First-principles data

| compound | symmetry | functional | remark | top optical phonon [cm-1] |
|---|---|---|---|---|
| Li6BiAs | P4/mmm, No. 123 | DFT-LDA | without LO-TO splitting | 434 |